Simulation summary

formula  symmetry  system  functional  remark  result
cubic Y2O3  Ia-3  vacancy of O, charge -1, spin 1/2, about C1 symmetry, nucleus: O with 4 Y at 2.21 to 2.29 Å, 4.54 Å from the atom with the most spin  r2SCAN on HSE06 geometries  the sign means little, as η is near 1  quadrupole coupling eQVzz/h of ¹⁷O 1.14 MHz
o-HfO2  Pca21  Hf-site Si, charge -1, spin 1/2, about C1 symmetry, nucleus: O with 3 Hf at 2.08 to 2.14 Å, 2.6 Å from the atom with the most spin  r2SCAN on HSE06 geometries  the electron may be partly the host's own  quadrupole coupling eQVzz/h of ¹⁷O -1.21 MHz; net spin on the atom (in its Voronoi cell) 0.049 electrons
bixbyite In2O3  Ia-3  pair made of O-site F and O-site N, charge +1, spin 1/2, about C1 symmetry, nucleus: O with 4 In at 2.17 to 2.22 Å, 2.91 Å from the atom with the most spin  r2SCAN on HSE06 geometries  -  quadrupole coupling eQVzz/h of ¹⁷O 1.89 MHz; net spin on the atom (in its Voronoi cell) 0.043 electrons
alpha-quartz SiO2  P3221  Al on Si's site next to Ge on Si's site, charge 0, spin 1/2, about C1 symmetry, nucleus: O with 1 Si at 1.59 Å and 1 Al at 1.69 Å, 2.72 Å from the atom with the most spin  r2SCAN on HSE06 geometries  HSE06, which gave the structure, may spread the hole too far  quadrupole coupling eQVzz/h of ¹⁷O -2.92 MHz; net spin on the atom (in its Voronoi cell) 0.088 electrons